First-principles data

amorphous HfO2 with 6.7 OH per nm², tetrakis(dimethylamido)hafnium adsorbed on a full inhibitor layer of CF3C2H4SH (bound by CF3C2H4SH + OH* → C3H4SF3* + H2O; 3.3 per nm²), 1.19 nm² cell by r2SCAN+rVV10 (remark: not checked against measurements; one patch of a glass that a learned potential made) => molecular ΔE_ads (negative for binding) -0.80 eV